Calculated properties

With r²SCAN+rVV10, we obtain for tetrakis(dimethylamido)hafnium adsorbed on a full inhibitor layer of (dimethylamino)dimethyl(octyl)silane (bound by SiMe2(nOct)(NMe2) → SiC11H26N* + CH3*; 1.3 per nm²), less one molecule per cell, on clean W(110) (1.48 nm² supercell) (remark: not checked against measurements) a molecular adsorption energy, E(surface + molecule) − E(surface) − E(molecule) of -1.14 eV.

Calculations on the reaction [C2H5O]* + Hf(NEtMe)4 → NEtMe* + [C2H5O]Hf(NEtMe)3 (Hf(NEtMe)4 = tetrakis(ethylmethylamido)hafnium) at a full inhibitor layer of ethanol (bound by EtOH + OH* → C2H5O* + H2O; 5.9 per nm²), less one molecule per cell, on amorphous HfO2 with 6.7 OH per nm² (1.19 nm² cell) with ωB97M-V//r²SCAN+rVV10 (remark: not checked against measurements; crowded by its periodic images; from a constrained structure, not a true saddle; one patch of a glass that a learned potential made) yield an activation energy from the adsorbed state of 1.93 eV.

With rev-vdW-DF2//r²SCAN+rVV10, we obtain for the reaction [C4H10O3Si]H* + HfCp(NMe2)3 → [C4H10O3Si]Hf(C5H5)(NMe2)2* + HNMe2 (HfCp(NMe2)3 = (cyclopentadienyl)tris(dimethylamido)hafnium) at a full inhibitor layer of butyltrihydroxysilane (bound by Si(nBu)(OH)3 → SiC4H11O3* + ½ H2; 5.1 per nm²), less one molecule per cell, on clean Ru(0001) (1.57 nm² supercell) (remark: not checked against measurements; an unconfirmed saddle; the reference layer relaxed to a lower form) an E_TS relative to the separated reactants of 0.89 eV and an activation energy from the adsorbed state of 1.50 eV.

With transition-state theory on rev-vdW-DF2//r²SCAN+rVV10, we obtain for the reaction HfCl4 → HfCl3* + Cl* at a full inhibitor layer of aniline (bound by aniline → aniline*; 0.9 per nm²) on amorphous Al2O3 with 7.2 F per nm² (1.11 nm² cell, gas at 10 Pa) (remark: not checked against measurements; one patch of a glass that a learned potential made; the slab has a lower form; with estimated vibrations) a lg(k/s⁻¹) for the reaction starting from the adsorbed state, 250 °C of 10.9.

With ωB97M-V//r²SCAN+rVV10, we obtain for the reaction O-H* + HfCl4 → O-HfCl3* + HCl at a full inhibitor layer of (dimethylamino)trimethylsilane (bound by SiMe3(NMe2) → SiC3H9* + C2H6N*; 0.7 per nm²) on dried amorphous SiO2, with strained, exposed Si and 1.4 free OH per nm² (1.45 nm² cell) (remark: not checked against measurements; one patch of a glass that a learned potential made; the slab has a lower form) an E_TS relative to the separated reactants of -0.29 eV, an activation energy from the adsorbed state of 0.77 eV, a ΔE_TS, inhibited minus uninhibited surface, each at its best site of -0.02 eV, a reaction energy from the separated reactants to the adsorbed products of -0.74 eV and a reaction energy from the separated reactants to the separated products of -0.50 eV.

Calculations on the reaction Rh(acac)3 → C15H20O6Rh* + H* (by C-H scission; Rh(acac)3 = tris(acetylacetonato)rhodium) on clean Cu(111) (1.48 nm² supercell) with rev-vdW-DF2//r²SCAN+rVV10 (remark: r2SCAN+rVV10 missed its lab check on barriers) yield an E_TS relative to the separated reactants of 0.39 eV.

With transition-state theory on optB88-vdW//r²SCAN+rVV10, we obtain for the reaction Ru(tmm)(CO)3 → Ru(tmm)(CO)2* + CO* (Ru(tmm)(CO)3 = tricarbonyl(trimethylenemethane)ruthenium) at a full inhibitor layer of acetic acid (bound by AcOH → C2H3O2* + ½ H2; 7.2 per nm²) on clean Pt(111) (1.67 nm² surface unit cell, gas-phase pressure of 10 Pa) (remark: not checked against measurements; from a constrained structure, not a true saddle; the final products' energy is unknown; the inhibitors move aside, over an unknown barrier; with estimated vibrations) a log10(net TOF / s⁻¹) at 150 °C, without competing reactions of -40.7, a log10(net TOF / s⁻¹) at 250 °C, without competing reactions of -33.3 and a log10(net TOF / s⁻¹) at 350 °C, without competing reactions of -28.2.

With transition-state theory on rev-vdW-DF2//r²SCAN+rVV10, we obtain for the reaction [CH3O3S]* + MoCl5 → Cl* + [CH3O3S]MoCl4* at a full inhibitor layer of methanesulfonic acid (bound by MeSO3H → CH3SO3* + ½ H2; 5.6 per nm²) on bare TiN(100) (1.78 nm² cell, gas at 10 Pa) (remark: not checked against measurements; from a constrained structure, not a true saddle; the adsorbed precursor is ionized, so this holds only at about one per cell; the final products' energy is unknown; with estimated vibrations) a log10(net TOF / s⁻¹) at 250 °C, without competing reactions of -40.5, a log10(net TOF / s⁻¹) at 400 °C, without competing reactions of -32.0 and a log10(net TOF / s⁻¹) at 550 °C, without competing reactions of -26.5.

With r²SCAN+rVV10, we obtain for the reaction N-H* + Hf(MeCp)2Me(OMe) → N-Hf(MeCp)2Me* + MeOH (Hf(MeCp)2Me(OMe) = methoxo(methyl)bis(methylcyclopentadienyl)hafnium) on (2×1)-reconstructed Si(100) with each dimer capped by one NH2 and one H (NH2 groups all on the same side of the row) (1.18 nm² supercell) (remark: this method missed its lab check on barriers; a lower path may exist) an E_TS relative to the separated reactants of 0.32 eV.

With transition-state theory on r²SCAN+rVV10, we obtain for tricarbonyl(2,3-dimethylbutadiene)ruthenium adsorbed on Si0.5Ge0.5(100)-(2×1), with one H on each dimer atom (1.22 nm² cell) (remark: not checked against measurements; one random arrangement of the alloy) a log10 of the molecular desorption rate constant in s⁻¹ at 150 °C of 12.3.

With HSE06-D3(BJ)//r²SCAN+rVV10, we obtain for the reaction MoCl5 → MoCl4* + Cl* at a full inhibitor layer of butylphosphonic acid (bound by BuPO3H2 + OH* → PC4H10O3* + H2O; 3.4 per nm²) on amorphous MoO3 slab with a surface OH density of 4.1 per nm², modeling the native oxide on molybdenum (1.46 nm² supercell) (remark: not checked against measurements; a product has no bond to the surface, and might desorb; a surface atom is drawn up, over an unknown barrier; its electronic state is in doubt; may be too low, as electrons probably enter the slab's coarsely sampled conduction band; one patch of a glass that a learned potential made) a reaction energy from the separated reactants to the adsorbed products of -1.33 eV.

With transition-state theory on optB88-vdW//r²SCAN+rVV10, we obtain for the reaction [C4H9S]* + MoO2Cl2 → Cl* + [C4H9S]MoO2Cl at a full inhibitor layer of butanethiol (bound by BuSH → C4H9S* + ½ H2; 7.0 per nm²), less one molecule per cell, on clean Rh(111) (0.99 nm² surface unit cell, gas-phase pressure of 10 Pa) (remark: not checked against measurements; from a constrained structure, not a true saddle; its electronic state is in doubt; r2SCAN+rVV10's magnetism here may be an artefact; the reference layer relaxed to a lower form; the separated products may be too high; the top may be a constrained point on the way into the layer; with estimated vibrations) a log10(net TOF / s⁻¹) at 250 °C, without competing reactions of -11.8, a log10(net TOF / s⁻¹) at 400 °C, without competing reactions of -9.2 and a log10(net TOF / s⁻¹) at 550 °C, without competing reactions of -7.4.